crystal	space group	theory	result
InGeIrO6	No. 163	DFT (r2SCAN)	mean combined spin moment of each Ir atom and the polarization it induces 2 Bohr magnetons
C5H5ClCuN2O3	No. 15	r2SCAN+rVV10	mean combined spin moment of each Cu atom and the polarization it induces 1 Bohr magnetons
CuCo(SO4)2	No. 14	r2SCAN+U	mean combined spin moment of each Cu atom and the polarization it induces 1 Bohr magnetons; mean combined spin moment of each Co atom and the polarization it induces 3 Bohr magnetons
LiGd2OsO6	No. 14	DFT (r2SCAN)	mean combined spin moment of each Gd atom and the polarization it induces 7 Bohr magnetons; mean combined spin moment of each Os atom and the polarization it induces 3 Bohr magnetons